Computed values

* cubic Al3Li (Pm-3m, #221), C_i: RPBE + defect scattering theory (remark: not checked against measurements) residual resistivity per atomic percent in the dilute limit 10.1 μΩ cm per at.%
* intermediate structure of parallel bilayer WSe2 halfway between the AbA BcB and AbA CaC configurations, strain: +1% biaxial, stacking order: bottom → top, anions: uppercase: r2SCAN+rVV10 (remark: not checked against measurements) ΔE relative to AbA BcB stacking 15.12 meV per unit cell, van der Waals gap (distance between facing atomic planes) 3.380 Å
* amorphous In-Ga-Zn oxide (In:Ga:Zn = 2:1:1), O atom (bonded to 1 In and 3 Zn; 3.39 Å from the defect) at interstitial H (charge +1; as a hydroxyl; nearest metals Ga at 2.5 Å, Zn at 2.6 Å, In at 2.7 Å, Zn at 2.8 Å and In at 3.0 Å): LAK on r2SCAN geometries (remark: such values missed their lab check; a learned potential made the glass; includes a lasting rearrangement of the glass) C_Q(¹⁷O) 0.87 MHz
* Mo(110) (clean surface), reaction MoOCl4 → MoOCl3* + Cl* at a full inhibitor layer of (dimethylamino)trimethylsilane (bound by SiMe3(NMe2) → SiC5H14N* + ½ H2; 2.0 per nm²), less one molecule per cell,, in-plane cell area 1.54 nm²: r2SCAN+rVV10 (remark: not checked against measurements) energy of the adsorbed products relative to the separated reactants -7.63 eV
* orthorhombic LuRhGe (Pnma, #62), r²SCAN meta-GGA geometry, axes labelled c, a, b from longest to shortest: DFT-PBEsol G/A (ballistic) across (111) 0.347 ×10¹⁵ S/m²
* dissociative (e,2e) reaction of gas-phase Ru(O)H leading to neutral RuH and the O⁺ ion: B2GP-PLYP-D3(BJ)//ωB97X-D3(BJ) (remark: not checked against measurements) thermochemical threshold Eth(0 K) 18.76 eV
* p(2×2)-O/Ir(111) (0.25 ML, fcc hollow), intact adsorbed Si2Cl6, 0.98 nm⁻² coverage: r2SCAN on r2SCAN+rVV10 geometries (remark: at best metastable, as a reacted form is lower) work function after adsorption 5.31 eV
* polar dissociation of an isolated MoO2F2 molecule to MoO2F⁺ and F⁻ by electron impact: r2SCAN-D4//ωB97X-D3(BJ) (remark: not checked against measurements) thermochemical threshold Eth(0 K) 11.98 eV
* rhombohedral ZnInGaO4 (R3m, #160), Cr_Zn, ordered structure, charge state +2, 2 unpaired electrons, phonon-carrier scattering neglected, directionally averaged: r2SCAN + T-matrix and Boltzmann transport (remark: this method missed its lab check on dopants that give free carriers; the defect's scattering is probably a little low; leaves out scattering by the defect's spin or reorientation; the real, disordered material conducts heat much less well) lattice thermal conductivity at 300 K for a defect concentration of 1 × 10¹⁷ cm⁻³ 24.8 W m⁻¹ K⁻¹, κL at 300 K with 1 × 10¹⁸ defects/cm³ 24.7 W m⁻¹ K⁻¹, lattice heat conductivity for 1 × 10¹⁹ defects per cubic centimeter at 300 K 24.2 W m⁻¹ K⁻¹, phononic thermal conductivity at 300 K with 1 × 10²⁰ defects per cubic centimeter 21.0 W m⁻¹ K⁻¹, κ_lat(300 K) at a defect concentration of 1×10²¹ cm⁻³ 13.1 W m⁻¹ K⁻¹
* 4H-SiC(0001), with one H on each top Si atom, after adsorbing 4.1 HF per nm², 0.98 nm² slab cell: r2SCAN+rVV10 (remark: a rebuilt layer, which a real surface needn't reach; on the hexagonally stacked one of this polytype's two terraces) q_C from Bader analysis before modification, averaged over surface C that will bond to 1 added H -2.89 e, mean Bader charge of surface C bonded to 1 added H, after modification -2.19 e, initial mean bond distance to back-bonded Si neighbors, intact bonds, for surface C that takes up 1 added H 1.883 Å, average length of the unbroken C–Si back bonds after surface modification, for surface C atoms with 1 added H attached 1.874 Å
* gas-phase HfCl3(OAc) fragmentation yielding HfCl3 and OAc: B2GP-PLYP-D3(BJ)//ωB97X-D3(BJ) (remark: not checked against measurements) bond cleavage energy at 0 K 5.74 eV
* amorphous HfO2 with 6.7 OH per 100 Å² of surface, reaction O-H* + Hf(NMe2)4 → O-Hf(NMe2)3* + HNMe2 (Hf(NMe2)4 = tetrakis(dimethylamido)hafnium) at a full inhibitor layer of (dimethylamino)trimethylsilane (bound by SiMe3(NMe2) + H* → SiC3H9* + C2H7N; 2.5 per nm²), less one molecule per cell,, lateral cell area 1.19 nm², under 10 Pa of gas: transition-state theory on HSE06-D3(BJ)//r2SCAN+rVV10 (remark: not checked against measurements; from a constrained structure, not a true saddle; one patch of a glass that a learned potential made; with estimated vibrations) log10 of the site-normalized net reaction rate in s⁻¹ at 150 °C, with competing channels neglected 4.1, log10 of the site-normalized net reaction rate in s⁻¹ at 250 °C, with competing channels neglected 4.1, log10 of the site-normalized net reaction rate in s⁻¹ at 350 °C, with competing channels neglected 3.5
* clean Si(111)-2×2 with adatoms, band of the rock of BH2 bonded to Si (one mode per cell) at the reacting site after the step BH3(g) → BH2* + H* (at an adatom and the nearest rest atom (bare Si and bare Si)), 1.5 nm² per periodic cell: rev-vdW-DF2 (remark: the product may have lower forms) harmonic normal-mode frequency 604 1/cm
* gas-phase reaction ZrCl4(PH3) → ZrCl4 + PH3: a collision-limit estimate on r2SCAN-D4//PBE0-D3(BJ) (remark: not checked against measurements) log10 of the upper limit to the high-pressure-limit rate constant (s⁻¹) at 200 °C 12.6
* monoclinic (P21/c) Hf0.5Zr0.5O2 with Al on 3.12% of the cation sites, Y on 3.12% of the cation sites and compensating vacancies on 1.56% of the O sites, stress-free, one quasi-random Hf15Zr15AlYO63 cell: DFT-r2SCAN (remark: not checked against measurements) E − E_Pca2_1 -49.1 meV per formula unit
* interstitial oxygen in amorphous indium gallium zinc oxide (In:Ga:Zn = 1:4:1), charge 0, as a peroxide ion, with O bonded to Ga at 1.91 Å, Zn at 1.94 Å, and O bonded to Ga at 1.86 Å, In at 2.26 Å: DFT-r2SCAN (remark: a learned potential made the glass) internuclear separation of the bonded O–O pair 1.468 Å, highest harmonic vibrational frequency of the defect atoms (host fixed) 906 1/cm, average Bader charge of those O atoms -0.70 e